Simulation summary

Y20Al19B18 in P-3m1 / DFT-r2SCAN / density 4.29 g/cm³ / formation energy ΔE_cp relative to the most competing phases 38 meV atom⁻¹ / cohesive energy E_c 5.16 eV/atom / electronic density of states at the Fermi level N(E_F) 0.40 per eV per atom
Al₂NiO₆Sr in P-31m, #162 / r2SCAN+U / density 4.09 g/cm³ / formation energy ΔE_cp relative to the most competing phases -6 meV atom⁻¹
GeLiZn₂ in Fm-3m, #225 / DFT-r2SCAN / density 5.64 g/cm³ / formation energy ΔE_cp relative to the most competing phases 216 meV atom⁻¹ / cohesive energy E_c 2.09 eV/atom / electronic density of states at the Fermi level N(E_F) 0.37 per eV per atom
Ag₂LuSi₂ in I4/mmm, #139 / DFT-r2SCAN / density 8.30 g/cm³ / formation energy ΔE_cp relative to the most competing phases 40 meV atom⁻¹ / cohesive energy E_c 4.20 eV/atom / electronic density of states at the Fermi level N(E_F) 0.18 per eV per atom
KN₂Ni₂Sr in Pmmm, #47 / r2SCAN+rVV10 / density 4.20 g/cm³ / cohesive energy E_c 4.09 eV/atom
lithium barium phosphate in P31c, #159 / DFT-r2SCAN / density 4.03 g/cm³ / formation energy ΔE_cp relative to the most competing phases 7 meV atom⁻¹ / cohesive energy E_c 5.55 eV/atom
zirconium vanadate in R-3, #148 / DFT-r2SCAN / density 2.61 g/cm³ / formation energy ΔE_cp relative to the most competing phases -35 meV atom⁻¹ / cohesive energy E_c 6.38 eV/atom [measured: ZrV2O7 (cubic, Pa-3): density 3.0223 g/cm³ (ceramic, 300 K, XRD Rietveld refinement)]
lithium fluoride in Cmc2₁, #36 / DFT-r2SCAN / density 2.15 g/cm³ / formation energy ΔE_cp relative to the most competing phases 41 meV atom⁻¹ / cohesive energy E_c 4.36 eV/atom [measured: LiF (Fm-3m): cohesive energy 199 kcal/mol; LiF (rock-salt, Fm-3m): density 2.6 g/cm³]
PtSeTe in P3m1, #156 / optB86b-vdW / density 9.84 g/cm³ / formation energy ΔE_cp relative to the most competing phases 7 meV atom⁻¹ / electronic density of states at the Fermi level N(E_F) 0.35 per eV per atom
RaSbSr in P4/nmm, #129 / r2SCAN+rVV10 / density 5.72 g/cm³ / formation energy ΔE_cp relative to the most competing phases 56 meV atom⁻¹ / cohesive energy E_c 3.13 eV/atom / electronic density of states at the Fermi level N(E_F) 0.10 per eV per atom
AgInN₂Sr₆ in P-6m2, #187 / DFT-r2SCAN / density 4.21 g/cm³ / formation energy ΔE_cp relative to the most competing phases 36 meV atom⁻¹ / cohesive energy E_c 3.12 eV/atom / electronic density of states at the Fermi level N(E_F) 0.20 per eV per atom
Be2C in Fm-3m / DFT (LDA) / density 2.57 g/cm³ [measured: density 2.42 g/cm³]
CoRu2Ga3Ge2 in P-1 / DFT-PBE / density 8.57 g/cm³ / formation energy ΔE_cp relative to the most competing phases 32 meV atom⁻¹ / cohesive energy E_c 4.53 eV/atom / electronic density of states at the Fermi level N(E_F) 0.08 per eV per atom
ordered Mg₀.₅Zn₀.₅Pt in I4/mmm, #139 / DFT-r2SCAN / density 13.52 g/cm³ / formation energy ΔE_cp relative to the most competing phases -2 meV atom⁻¹ / cohesive energy E_c 4.42 eV/atom / electronic density of states at the Fermi level N(E_F) 0.22 per eV per atom
BGaHgSe₄ in Pc, #7 / r2SCAN+rVV10 / density 6.14 g/cm³ / formation energy ΔE_cp relative to the most competing phases 36 meV atom⁻¹ / cohesive energy E_c 3.35 eV/atom
InNbF6 in P42/mcm / r2SCAN+rVV10 / density 3.85 g/cm³ / formation energy ΔE_cp relative to the most competing phases 17 meV atom⁻¹ / cohesive energy E_c 4.86 eV/atom
BiCa₂Tl₅ in I4/mmm, #139 / DFT-r2SCAN / density 9.42 g/cm³ / formation energy ΔE_cp relative to the most competing phases 65 meV atom⁻¹ / cohesive energy E_c 2.44 eV/atom / electronic density of states at the Fermi level N(E_F) 0.49 per eV per atom
Ga₂Ni₃Si in P6/mmm, #191 / DFT-r2SCAN / density 7.05 g/cm³ / formation energy ΔE_cp relative to the most competing phases 124 meV atom⁻¹ / cohesive energy E_c 4.39 eV/atom / electronic density of states at the Fermi level N(E_F) 0.49 per eV per atom
MgSnP2 in I-42d / r2SCAN+rVV10 / density 3.43 g/cm³ / formation energy ΔE_cp relative to the most competing phases -4 meV atom⁻¹ / cohesive energy E_c 3.50 eV/atom
SeTeY in P4/nmm, #129 / optB86b-vdW / density 6.29 g/cm³ / formation energy ΔE_cp relative to the most competing phases 115 meV atom⁻¹ / electronic density of states at the Fermi level N(E_F) 0.17 per eV per atom
As₂CsPdTl in Cmcm, #63 / r2SCAN+rVV10 / density 6.76 g/cm³ / formation energy ΔE_cp relative to the most competing phases 21 meV atom⁻¹ / cohesive energy E_c 3.15 eV/atom
copper(I) nitride in Pm-3m, #221 / DFT-r2SCAN / density 6.26 g/cm³ / formation energy ΔE_cp relative to the most competing phases 242 meV atom⁻¹ / cohesive energy E_c 3.88 eV/atom [measured: density 5.84 g/cm³ (298 K)]
dysprosium pyrogermanate in P2₁/c, #14, ISPIN = 1 / DFT-r2SCAN / density 7.21 g/cm³
Na4Zr3S14 in C2/c / r2SCAN+rVV10 / density 2.74 g/cm³ / formation energy ΔE_cp relative to the most competing phases 86 meV atom⁻¹ / cohesive energy E_c 4.29 eV/atom